Computed values

formula  space group  system  functional  remark  result
SnRuS  Pmn21  -  r2SCAN  -  K0 134 GPa
LiTiIrO4  Imma  -  r2SCAN  -  crystal density 6.93 g/cm^3; energy relative to competing phases 101 meV/atom; E_coh 5.67 eV atom⁻¹
Cs2Rh2F13  P-1  -  r2SCAN  -  crystal density 4.13 g/cm^3; energy relative to competing phases 32 meV/atom; E_coh 3.33 eV atom⁻¹
tetragonal YbAu2  I4/mmm  -  r2SCAN  -  ΔHf -0.82 eV atom⁻¹
Cs2AgAuCl6  P4/mbm  -  HSE06  -  theoretical Eg^dir 1.70 eV
Ru2OsIr3Zn2  P-6m2  -  PBE  -  K0 268 GPa
monoclinic RhVO4 (rhodium vanadate)  P2/c  -  r2SCAN  -  total magnetic moment per atom 0.00 Bohr magnetons per atom
rhombohedral ZnMnTi2O6  R3  -  r²SCAN+U  -  largest local moment 4.15 Bohr magnetons; saturation magnetisation μ_0M_s 0.00 T; energy of the lowest non-ferromagnetic order relative to the ferromagnetic state -2 meV per magnetic atom
Cs2Sr4I9  P-1  -  r²SCAN+rVV10  the crystal is unstable  ΔE for release of solid I 2.87 eV per I atom
hexagonal K2CuBe3P3  P63mc  -  r²SCAN+rVV10  -  crystal density 2.68 g/cm^3; energy relative to competing phases 57 meV/atom; E_coh 3.57 eV atom⁻¹
rhombohedral NiMnO2  R-3m  start: HSE06  spin-polarised G0W0@HSE06 (with PBEsol+U's spin-orbit coupling added)  -  G0W0(HSE06) quasiparticle gap including SOC 3.79 eV; splitting between majority- and minority-spin CBMs (HSE06-based G0W0, SOC included) 0.00 eV; E(lowest empty d) − E_CBM (G₀W₀/HSE06 + SOC) 0.64 eV
CuBe3S4  P-4m2  -  the RPA on formation and cohesion (on PBEsol's orbitals)  -  formation energy in the random phase approximation -0.98 eV atom⁻¹; E_coh (RPA) 3.92 eV atom⁻¹
hexagonal CoRu2Be3  P63/mmc  -  r2SCAN  -  K0 231 GPa
hexagonal Tm2Ru3Al  P63/mmc  -  r2SCAN  -  atomic volume 17.5 A^3/atom
tetragonal NiPt2Al2  P4/m  -  r2SCAN  the magnetic order is undecided  total magnetic moment per atom 0.06 Bohr magnetons per atom
Mn4TiO6  I-4  -  r²SCAN+U  -  ΔHf -2.19 eV atom⁻¹
cubic FeCo2Be  Fm-3m  double counting: fixed, kelvin: 600  PBEsol+DMFT at 600 K with a fixed double counting  -  spectral weight on magnetic ions normalised to the total at the poorer edge of the DMFT energy gap, assigned 0 if there is no gap or a broad band sets it 0.0 %
monoclinic Y2(PO4)F3  P21/m  -  HSE06  -  theoretical band gap 7.53 eV
tetragonal MnFeSe2  P-4m2  -  HSE06  -  theoretical Eg^dir 2.91 eV
tetragonal CdIn2O4 (cadmium indate)  P4122  -  r2SCAN  -  ΔHf -1.63 eV atom⁻¹
monoclinic AgSi2AsS6  C2/c  -  HSE06  -  theoretical band gap 1.68 eV
rhombohedral Sc2Mn3Fe  R-3m  -  r2SCAN  the magnetic order is undecided  largest local moment 3.41 Bohr magnetons; saturation magnetisation μ_0M_s 0.00 T; modulus of the electron spin polarization P(EF) 0.0 %; energy of the lowest non-ferromagnetic order relative to the ferromagnetic state -115 meV per magnetic atom
cubic RhSbSe  P213  -  r2SCAN  -  K0 122 GPa
orthorhombic Tl2CuO4  Cmce  -  r2SCAN  -  largest local moment 0.53 Bohr magnetons; saturation magnetisation μ_0M_s 0.00 T; modulus of the electron spin polarization P(EF) 0.0 %; energy of the lowest non-ferromagnetic order relative to the ferromagnetic state -105.5 meV per magnetic atom
tetragonal ordered Rb0.5Na0.5InTe2  I-4  -  r²SCAN+rVV10  -  ΔHf -0.75 eV atom⁻¹
orthorhombic CaMgH4  Cmc21  -  r2SCAN  -  crystal density 1.69 g/cm^3; energy relative to competing phases 12 meV/atom; E_coh 2.65 eV atom⁻¹
tetragonal K2ZnMnF6  P4/mmm  -  r2SCAN  -  magnetisation μ_0M computed with the r²SCAN functional 0.00 T
orthorhombic Hf3Ni2Ru2Si4  Imm2  -  r2SCAN  -  atomic volume 14.7 A^3/atom
hexagonal H (hydrogen)  P63/mmc  -  derived from diffusion Monte Carlo on cohesion (with LDA's fixed nodes, against r²SCAN+rVV10)  -  decrease in E_coh on going to DMC -0.04 eV atom⁻¹
NaAlS2  I4/mcm  -  r²SCANh  -  theoretical Eg^dir 4.82 eV; crystal density 2.38 g/cm^3; energy relative to competing phases 44 meV/atom
orthorhombic ScMnCo2Ge2  Pmn21  -  r2SCAN  -  ΔHf -0.44 eV atom⁻¹
high-temperature cubic barium sulfate  -  -  HSE06  -  total magnetic moment per atom 0.00 Bohr magnetons per atom